Calculated properties

1. Mg2Cd2TeS3 (Cm): r2SCAN0 mixing energy relative to MgCdS2 and MgCdTe2 in the Cm structure 34.90 meV per atom